DFT results

compound; space group; theory; electron band mass [m_0]
Pb2MnO4; P-421c; r2SCAN+U; 3.90